First-principles data

[PBEsol] Si:O (3 extra O, geometry 233025): relative energy (starting structure = 0) = -0.24 eV